DFT results

At the r²SCAN+rVV10 level, Ba2Pd2Al (No. 166) shows a magnetization of 0.056 T and a spin polarisation P(EF) of 14 %.